Q: What does r²SCAN-D4/SMD//B3LYP-D4 give for the aq. reaction producing H2O + SiH2(OH)(OSiH3) from H2O2 + SiH2(OH)(SiH3) (undissociated species, c = 1 mol/L, pure H2O as implicit solvent only) (remark: checked against only a few measurements)?
A: The Gibbs energy of reaction at 25 °C is -525.4 kJ/mol.

Q: What does PBE0-D3(BJ)/SMD//B3LYP-D4 give for the reaction H3PO4 + As(OH)2(OAs(OH)2) → P(O)(OH)2(OAs(OH)2) + As(OH)3 in water (undissociated species, c = 1 mol/L, pure H2O as implicit solvent only) (remark: checked against only a few measurements)?
A: The Gibbs energy of reaction at 25 °C is -14.0 kJ/mol.